Relaxed structures from a DFT study of Ni on Al's site at the threading edge (a-type) dislocation in AlN (P63mc)

They can include metastable forms and reference structures, such as a clean host or a free molecule. Learned potentials proposed many of the starting structures, and made any amorphous part.

The defect in the dipole's cell (Al339N340Ni, charge -2, net moment 1 μB), relaxed in r2SCAN:
680
Lattice="26.4386 0 -0.0002 1.6211 26.9622 -0.0001 0 0 9.9566" pbc="T T T"
Al 20.404 21.849 0.032
Al 23.996 21.865 0.034
N 6.074 8.859 1.839
N 8.932 9.107 1.814
N 22.163 16.244 1.839
N 20.824 19.048 1.81
N 23.502 19.063 1.812
N 18.967 0.173 1.9
N 22.22 0.167 1.899
N 15.682 0.296 1.901
N 25.513 0.276 1.898
N 2.393 0.441 1.897
N 12.368 0.47 1.899
N 5.724 0.625 1.9
N 9.036 0.691 1.905
N 20.611 2.82 1.895
N 23.828 2.846 1.896
N 17.397 2.872 1.897
N 0.648 2.956 1.896
N 14.14 3.002 1.899
N 3.954 3.13 1.897
N 10.815 3.2 1.889
N 7.336 3.361 1.903
N 19.069 5.516 1.892
N 22.21 5.494 1.891
N 25.368 5.55 1.892
N 15.935 5.614 1.891
N 2.115 5.688 1.894
N 12.792 5.777 1.877
N 5.338 5.924 1.895
N 8.519 6.427 1.879
N 20.658 8.196 1.884
N 23.703 8.21 1.883
N 17.624 8.275 1.884
N 26.727 8.322 1.882
N 14.62 8.425 1.881
N 3.248 8.528 1.876
N 11.664 8.595 1.871
N 19.186 10.948 1.876
N 22.165 10.898 1.874
N 25.139 10.98 1.875
N 16.236 11.108 1.879
N 1.63 11.184 1.877
N 13.31 11.296 1.877
N 4.517 11.456 1.869
N 10.457 11.6 1.86
N 7.441 11.666 1.854
N 20.687 13.606 1.863
N 23.636 13.623 1.863
N 17.766 13.782 1.874
N 26.548 13.836 1.873
N 14.853 13.991 1.88
N 3.012 14.093 1.876
N 11.95 14.217 1.875
N 5.955 14.285 1.872
N 8.963 14.319 1.871
N 19.284 16.427 1.86
N 25.04 16.464 1.861
N 1.494 16.738 1.877
N 16.393 16.675 1.878
N 4.449 16.926 1.879
N 13.465 16.871 1.881
N 7.459 17.006 1.88
N 10.479 16.985 1.88
N 18.03 19.335 1.874
N 26.312 19.368 1.873
N 2.849 19.548 1.881
N 15.078 19.516 1.883
N 12.05 19.638 1.886
N 5.902 19.658 1.885
N 8.981 19.688 1.886
N 20.255 21.876 1.889
N 24.134 21.886 1.886
N 17.015 22.054 1.898
N 27.383 22.067 1.896
N 4.191 22.235 1.893
N 13.783 22.234 1.895
N 7.402 22.331 1.893
N 10.589 22.329 1.894
N 22.202 24.433 1.904
N 18.862 24.568 1.905
N 25.548 24.567 1.903
N 2.437 24.736 1.897
N 15.548 24.747 1.9
N 5.74 24.903 1.897
N 12.255 24.931 1.899
N 9.007 24.99 1.899
Ni 22.17 20.685 1.982
Al 7.591 8.042 2.439
Al 22.168 18.007 2.431
Al 18.611 21.078 2.447
Al 25.778 21.111 2.449
Al 18.991 1.976 2.477
Al 22.22 1.967 2.477
Al 15.739 2.092 2.479
Al 25.479 2.068 2.477
Al 2.338 2.233 2.475
Al 12.452 2.251 2.488
Al 5.687 2.438 2.472
Al 9.053 2.528 2.476
Al 20.63 4.616 2.479
Al 23.8 4.641 2.479
Al 0.559 4.748 2.478
Al 17.472 4.671 2.48
Al 14.322 4.797 2.482
Al 3.797 4.923 2.471
Al 7.134 5.194 2.455
Al 19.116 7.311 2.482
Al 22.185 7.287 2.481
Al 25.253 7.343 2.482
Al 16.068 7.41 2.483
Al 1.851 7.477 2.482
Al 13.061 7.562 2.486
Al 4.813 7.687 2.479
Al 10.071 7.826 2.495
Al 20.662 9.985 2.479
Al 23.675 9.999 2.479
Al 17.665 10.067 2.481
Al 26.664 10.114 2.48
Al 14.708 10.221 2.479
Al 3.165 10.323 2.476
Al 11.772 10.412 2.468
Al 6.047 10.613 2.472
Al 8.932 10.784 2.472
Al 19.184 12.73 2.476
Al 22.166 12.676 2.473
Al 25.145 12.762 2.475
Al 16.25 12.903 2.478
Al 1.633 12.978 2.477
Al 13.33 13.098 2.475
Al 4.537 13.233 2.477
Al 7.465 13.408 2.479
Al 10.435 13.351 2.479
Al 20.684 15.374 2.465
Al 23.652 15.392 2.465
Al 17.776 15.572 2.473
Al 26.555 15.626 2.473
Al 14.872 15.793 2.477
Al 3.02 15.882 2.478
Al 11.945 15.993 2.48
Al 5.971 16.054 2.481
Al 8.964 16.088 2.481
Al 19.375 18.213 2.458
Al 24.961 18.252 2.46
Al 1.406 18.532 2.476
Al 16.504 18.477 2.475
Al 4.399 18.709 2.479
Al 13.534 18.66 2.479
Al 7.448 18.786 2.479
Al 10.504 18.768 2.479
Al 2.61 21.321 2.469
Al 15.35 21.293 2.468
Al 5.819 21.442 2.474
Al 12.161 21.424 2.475
Al 8.994 21.475 2.476
Al 20.497 23.613 2.464
Al 23.904 23.62 2.464
Al 17.163 23.837 2.47
Al 27.248 23.846 2.469
Al 4.123 24.02 2.473
Al 13.863 24.026 2.474
Al 7.39 24.124 2.475
Al 10.619 24.124 2.475
Al 22.21 26.25 2.471
Al 18.919 26.358 2.476
Al 25.507 26.353 2.475
Al 2.387 26.524 2.475
Al 15.61 26.539 2.478
Al 5.714 26.7 2.474
Al 12.284 26.739 2.475
Al 9.014 26.801 2.473
Al 11.311 4.859 2.554
N 11.208 4.967 4.331
N 7.538 8.026 4.294
N 6.043 10.601 4.345
N 8.927 10.762 4.328
N 20.674 15.338 4.341
N 23.667 15.356 4.342
N 22.17 17.921 4.286
N 19.381 18.182 4.339
N 24.957 18.226 4.342
N 18.995 1.994 4.386
N 22.224 1.987 4.385
N 15.746 2.11 4.387
N 25.478 2.09 4.385
N 2.332 2.257 4.385
N 12.448 2.288 4.395
N 5.678 2.461 4.39
N 9.047 2.563 4.399
N 20.634 4.624 4.38
N 17.481 4.677 4.38
N 23.799 4.652 4.38
N 0.549 4.76 4.379
N 14.331 4.806 4.373
N 3.774 4.931 4.375
N 7.089 5.192 4.368
N 19.12 7.306 4.373
N 22.185 7.285 4.373
N 25.247 7.339 4.372
N 16.08 7.4 4.372
N 1.833 7.465 4.368
N 13.086 7.548 4.362
N 4.776 7.663 4.359
N 10.104 7.731 4.363
N 20.662 9.973 4.367
N 23.679 9.986 4.367
N 17.662 10.052 4.368
N 26.671 10.098 4.367
N 14.708 10.206 4.367
N 3.17 10.304 4.365
N 11.771 10.389 4.361
N 19.174 12.709 4.36
N 22.169 12.656 4.357
N 25.161 12.74 4.36
N 16.24 12.883 4.367
N 1.649 12.958 4.366
N 13.319 13.079 4.369
N 4.549 13.218 4.362
N 10.423 13.333 4.356
N 7.47 13.393 4.353
N 17.768 15.551 4.36
N 26.568 15.606 4.361
N 14.864 15.773 4.37
N 3.031 15.865 4.367
N 5.977 16.043 4.366
N 11.936 15.979 4.368
N 8.963 16.079 4.366
N 1.401 18.517 4.369
N 16.512 18.457 4.37
N 13.536 18.65 4.376
N 4.399 18.703 4.374
N 7.448 18.785 4.375
N 10.504 18.764 4.375
N 18.631 21.074 4.397
N 25.761 21.112 4.395
N 2.602 21.331 4.387
N 15.361 21.299 4.389
N 12.164 21.431 4.385
N 5.817 21.452 4.384
N 8.995 21.483 4.383
N 20.518 23.653 4.391
N 23.888 23.663 4.39
N 17.164 23.86 4.389
N 27.25 23.873 4.387
N 4.125 24.044 4.386
N 13.861 24.046 4.389
N 7.392 24.143 4.386
N 10.618 24.14 4.386
N 22.213 26.282 4.389
N 18.923 26.377 4.392
N 25.507 26.376 4.39
N 2.389 26.553 4.387
N 15.608 26.566 4.391
N 5.715 26.726 4.388
N 9.014 26.823 4.39
N 12.28 26.765 4.392
Al 5.311 5.926 4.946
Al 8.425 6.5 4.947
Al 8.926 9.039 4.947
Al 22.165 16.224 4.946
N 22.183 20.732 4.868
Al 18.966 0.19 4.964
Al 22.221 0.184 4.963
Al 15.684 0.317 4.966
Al 25.51 0.295 4.964
Al 2.392 0.469 4.963
Al 12.367 0.513 4.971
Al 5.726 0.654 4.961
Al 9.039 0.726 4.963
Al 20.611 2.831 4.965
Al 17.397 2.887 4.964
Al 23.828 2.862 4.963
Al 0.645 2.976 4.961
Al 14.144 3.028 4.961
Al 3.949 3.155 4.958
Al 10.822 3.295 4.969
Al 7.326 3.394 4.956
Al 19.069 5.519 4.965
Al 22.208 5.499 4.965
Al 15.934 5.613 4.964
Al 25.363 5.557 4.962
Al 2.105 5.694 4.956
Al 12.771 5.772 4.955
Al 20.656 8.192 4.968
Al 23.702 8.207 4.967
Al 17.62 8.266 4.968
Al 26.726 8.313 4.967
Al 14.618 8.409 4.968
Al 3.246 8.51 4.966
Al 11.656 8.559 4.97
Al 6.078 8.834 4.954
Al 19.179 10.936 4.968
Al 22.166 10.889 4.968
Al 25.147 10.968 4.968
Al 16.226 11.09 4.968
Al 1.642 11.166 4.967
Al 13.297 11.269 4.966
Al 4.532 11.436 4.963
Al 7.452 11.633 4.961
Al 10.442 11.56 4.963
Al 20.683 13.592 4.964
Al 23.644 13.609 4.964
Al 17.758 13.767 4.965
Al 26.559 13.822 4.965
Al 14.841 13.968 4.967
Al 3.027 14.075 4.967
Al 11.935 14.19 4.968
Al 5.968 14.265 4.967
Al 8.962 14.299 4.966
Al 19.295 16.415 4.958
Al 25.031 16.455 4.959
Al 1.494 16.724 4.968
Al 16.397 16.657 4.967
Al 4.452 16.913 4.971
Al 13.463 16.852 4.971
Al 7.46 16.995 4.97
Al 10.477 16.973 4.971
Al 20.899 19.016 4.965
Al 23.424 19.041 4.964
Al 18.082 19.311 4.969
Al 26.263 19.349 4.971
Al 2.827 19.542 4.974
Al 15.103 19.505 4.973
Al 12.059 19.634 4.973
Al 5.896 19.658 4.972
Al 8.982 19.688 4.972
Al 20.393 21.858 4.982
Al 24.005 21.873 4.988
Al 17.05 22.066 4.971
Al 27.35 22.083 4.97
Al 13.795 22.246 4.969
Al 4.181 22.25 4.969
Al 7.401 22.344 4.968
Al 10.593 22.341 4.969
Al 22.202 24.461 4.962
Al 18.877 24.569 4.967
Al 25.534 24.569 4.966
Al 2.431 24.759 4.966
Al 15.553 24.771 4.968
Al 5.74 24.927 4.966
Al 9.01 25.013 4.966
Al 12.256 24.956 4.966
N 8.336 6.423 6.832
N 6.081 8.859 6.823
N 8.979 9.053 6.806
N 4.519 11.457 6.847
N 10.461 11.596 6.839
N 7.452 11.65 6.833
N 20.688 13.606 6.84
N 23.636 13.623 6.84
N 8.964 14.316 6.85
N 22.163 16.239 6.805
N 19.295 16.436 6.837
N 25.029 16.474 6.838
N 20.859 19.086 6.812
N 23.467 19.099 6.815
N 18.045 19.337 6.847
N 26.296 19.369 6.847
N 18.968 0.17 6.878
N 22.22 0.163 6.877
N 15.686 0.29 6.879
N 25.509 0.269 6.877
N 2.389 0.436 6.876
N 12.363 0.495 6.883
N 5.721 0.622 6.878
N 9.038 0.704 6.884
N 20.612 2.817 6.874
N 23.828 2.845 6.874
N 17.401 2.869 6.876
N 0.644 2.953 6.874
N 14.151 3 6.878
N 3.945 3.125 6.876
N 10.806 3.273 6.884
N 7.315 3.361 6.884
N 19.075 5.515 6.87
N 22.211 5.493 6.869
N 25.365 5.549 6.87
N 15.954 5.61 6.871
N 2.103 5.686 6.872
N 12.863 5.771 6.853
N 5.289 5.91 6.874
N 20.66 8.196 6.862
N 23.703 8.21 6.861
N 17.631 8.275 6.862
N 26.726 8.323 6.86
N 14.638 8.429 6.861
N 3.247 8.53 6.854
N 11.701 8.625 6.852
N 19.188 10.949 6.854
N 22.166 10.898 6.852
N 25.139 10.98 6.853
N 16.24 11.111 6.858
N 1.63 11.186 6.856
N 13.316 11.305 6.857
N 17.77 13.787 6.852
N 26.545 13.841 6.852
N 14.855 13.995 6.858
N 3.012 14.095 6.855
N 11.95 14.217 6.854
N 5.959 14.28 6.851
N 1.489 16.741 6.855
N 16.399 16.679 6.856
N 4.448 16.924 6.858
N 13.467 16.872 6.859
N 7.459 17.005 6.858
N 10.479 16.985 6.859
N 2.841 19.547 6.86
N 15.085 19.517 6.861
N 12.053 19.639 6.864
N 5.9 19.657 6.863
N 8.982 19.688 6.865
Al 22.171 20.648 6.912
N 20.371 21.833 6.877
N 24.022 21.843 6.875
N 17.034 22.053 6.876
N 27.364 22.064 6.874
N 4.186 22.233 6.872
N 13.788 22.235 6.874
N 7.401 22.331 6.872
N 10.591 22.331 6.873
N 22.202 24.436 6.878
N 18.875 24.547 6.881
N 25.536 24.546 6.879
N 2.433 24.731 6.876
N 15.549 24.751 6.879
N 5.738 24.901 6.875
N 12.257 24.937 6.878
N 9.009 24.993 6.877
Al 7.07 5.194 7.446
Al 10.135 7.67 7.434
Al 7.602 8.038 7.437
Al 11.779 10.409 7.45
Al 8.947 10.749 7.44
Al 20.685 15.371 7.445
Al 23.65 15.388 7.445
Al 22.168 17.973 7.426
Al 19.39 18.221 7.437
Al 24.947 18.26 7.439
Al 18.629 21.072 7.429
Al 25.757 21.105 7.431
Al 2.603 21.32 7.448
Al 15.358 21.294 7.447
Al 20.514 23.612 7.449
Al 23.887 23.618 7.448
Al 18.992 1.973 7.456
Al 22.221 1.965 7.455
Al 15.741 2.089 7.457
Al 25.476 2.064 7.455
Al 2.334 2.229 7.454
Al 12.432 2.305 7.46
Al 5.681 2.434 7.451
Al 9.057 2.553 7.451
Al 20.633 4.614 7.458
Al 23.8 4.64 7.458
Al 0.553 4.746 7.457
Al 17.48 4.668 7.459
Al 14.333 4.794 7.464
Al 3.775 4.918 7.455
Al 11.199 5.065 7.523
Al 19.119 7.31 7.46
Al 22.186 7.287 7.459
Al 25.253 7.343 7.46
Al 16.076 7.407 7.46
Al 1.85 7.476 7.46
Al 13.073 7.556 7.454
Al 4.813 7.684 7.452
Al 20.663 9.984 7.457
Al 23.675 9.998 7.457
Al 17.666 10.067 7.458
Al 26.665 10.115 7.458
Al 14.71 10.223 7.456
Al 3.166 10.324 7.454
Al 6.048 10.611 7.45
Al 19.185 12.73 7.454
Al 22.166 12.675 7.452
Al 25.145 12.762 7.454
Al 16.252 12.906 7.456
Al 1.632 12.981 7.455
Al 13.333 13.102 7.454
Al 4.537 13.233 7.456
Al 10.435 13.346 7.457
Al 7.47 13.398 7.456
Al 17.782 15.578 7.452
Al 26.549 15.632 7.452
Al 14.876 15.796 7.456
Al 3.017 15.883 7.457
Al 11.946 15.993 7.459
Al 5.971 16.052 7.459
Al 8.965 16.086 7.459
Al 1.395 18.533 7.456
Al 16.514 18.479 7.455
Al 4.396 18.708 7.457
Al 13.538 18.661 7.457
Al 7.447 18.786 7.458
Al 10.506 18.768 7.458
Al 5.817 21.441 7.453
Al 12.164 21.425 7.453
Al 8.995 21.475 7.454
Al 17.164 23.838 7.451
Al 27.245 23.842 7.45
Al 4.121 24.019 7.452
Al 13.864 24.028 7.453
Al 7.39 24.125 7.453
Al 10.621 24.127 7.454
Al 18.923 26.349 7.454
Al 22.21 26.252 7.452
Al 25.502 26.343 7.453
Al 2.385 26.52 7.454
Al 15.605 26.55 7.455
Al 5.713 26.698 7.452
Al 12.285 26.749 7.453
Al 9.016 26.806 7.451
N 25.247 7.339 9.35
N 1.832 7.464 9.346
N 13.084 7.544 9.341
N 4.774 7.663 9.334
N 7.537 8.014 9.3
N 20.662 9.972 9.345
N 23.679 9.986 9.345
N 17.662 10.052 9.346
N 26.671 10.098 9.345
N 14.707 10.205 9.345
N 3.169 10.304 9.344
N 11.769 10.387 9.349
N 6.043 10.602 9.324
N 8.926 10.768 9.297
N 19.174 12.708 9.338
N 22.169 12.655 9.336
N 25.16 12.74 9.338
N 16.24 12.884 9.344
N 1.648 12.959 9.344
N 13.319 13.079 9.348
N 4.548 13.218 9.34
N 10.424 13.334 9.335
N 7.469 13.395 9.33
N 20.675 15.337 9.32
N 23.666 15.355 9.321
N 17.771 15.552 9.337
N 26.565 15.608 9.338
N 14.865 15.773 9.349
N 3.03 15.866 9.345
N 5.977 16.044 9.344
N 11.937 15.979 9.346
N 8.963 16.079 9.344
N 22.171 17.907 9.265
N 19.385 18.183 9.306
N 24.954 18.227 9.31
N 1.397 18.517 9.347
N 16.515 18.457 9.348
N 18.995 1.992 9.365
N 22.225 1.986 9.364
N 15.746 2.108 9.366
N 25.478 2.089 9.363
N 2.333 2.258 9.364
N 12.451 2.283 9.367
N 5.68 2.461 9.37
N 9.048 2.557 9.375
N 20.635 4.623 9.359
N 17.482 4.676 9.36
N 23.799 4.652 9.359
N 0.55 4.76 9.359
N 14.331 4.804 9.363
N 3.778 4.933 9.362
N 11.195 4.963 9.356
N 7.104 5.197 9.372
N 19.12 7.306 9.352
N 22.185 7.284 9.351
N 16.079 7.4 9.351
N 10.091 7.726 9.351
N 13.537 18.65 9.353
N 4.397 18.704 9.352
N 7.447 18.785 9.353
N 10.504 18.764 9.353
N 18.633 21.07 9.362
N 25.759 21.109 9.36
N 2.601 21.331 9.363
N 15.362 21.299 9.365
N 12.165 21.431 9.362
N 5.817 21.452 9.361
N 8.995 21.483 9.361
N 20.521 23.649 9.367
N 23.885 23.659 9.366
N 17.165 23.858 9.368
N 27.249 23.871 9.366
N 4.124 24.044 9.364
N 13.861 24.045 9.367
N 7.391 24.143 9.364
N 10.618 24.139 9.364
N 22.213 26.281 9.369
N 18.924 26.374 9.368
N 25.506 26.372 9.366
N 2.389 26.552 9.365
N 15.61 26.563 9.368
N 5.715 26.726 9.367
N 9.013 26.822 9.368
N 12.279 26.762 9.371
N 22.181 20.724 9.67
Al 18.966 0.189 9.943
Al 22.222 0.183 9.942
Al 15.685 0.315 9.943
Al 25.509 0.294 9.942
Al 2.392 0.469 9.942
Al 12.37 0.508 9.938
Al 5.727 0.654 9.939
Al 9.038 0.723 9.937
Al 20.611 2.83 9.943
Al 17.396 2.885 9.942
Al 23.829 2.861 9.942
Al 0.645 2.976 9.94
Al 14.14 3.025 9.933
Al 3.952 3.155 9.936
Al 10.832 3.278 9.915
Al 7.335 3.392 9.93
Al 19.069 5.519 9.944
Al 22.208 5.499 9.943
Al 15.933 5.613 9.939
Al 25.364 5.557 9.941
Al 2.108 5.694 9.936
Al 12.758 5.764 9.913
Al 5.327 5.932 9.922
Al 8.512 6.503 9.896
Al 20.655 8.192 9.946
Al 23.702 8.206 9.946
Al 17.619 8.266 9.945
Al 26.726 8.313 9.945
Al 14.614 8.408 9.94
Al 3.246 8.509 9.942
Al 11.643 8.548 9.925
Al 6.075 8.834 9.928
Al 8.922 9.048 9.905
Al 19.179 10.935 9.946
Al 22.166 10.888 9.946
Al 25.147 10.967 9.946
Al 16.225 11.09 9.944
Al 1.642 11.167 9.945
Al 13.296 11.267 9.941
Al 4.532 11.436 9.942
Al 7.452 11.636 9.935
Al 10.438 11.561 9.938
Al 20.683 13.591 9.943
Al 23.644 13.608 9.944
Al 17.759 13.768 9.943
Al 26.558 13.824 9.943
Al 14.842 13.968 9.945
Al 3.026 14.075 9.945
Al 11.935 14.19 9.946
Al 5.967 14.266 9.944
Al 8.962 14.3 9.943
Al 22.165 16.221 9.939
Al 19.298 16.419 9.937
Al 25.028 16.46 9.938
Al 1.492 16.725 9.946
Al 16.398 16.657 9.945
Al 4.451 16.913 9.949
Al 13.463 16.852 9.949
Al 7.46 16.996 9.948
Al 10.477 16.973 9.949
Al 20.907 19.023 9.945
Al 23.416 19.048 9.945
Al 5.895 19.657 9.95
Al 8.982 19.688 9.949
Al 17.054 22.063 9.949
Al 27.347 22.08 9.948
Al 4.18 22.25 9.946
Al 13.796 22.245 9.947
Al 7.4 22.344 9.946
Al 10.593 22.341 9.946
Al 22.202 24.457 9.945
Al 18.88 24.565 9.95
Al 25.531 24.565 9.949
Al 2.43 24.758 9.945
Al 15.555 24.769 9.945
Al 5.74 24.926 9.944
Al 9.01 25.012 9.943
Al 12.256 24.954 9.944
Al 18.09 19.31 9.95
Al 26.256 19.349 9.952
Al 2.825 19.542 9.951
Al 15.105 19.505 9.951
Al 12.06 19.634 9.95
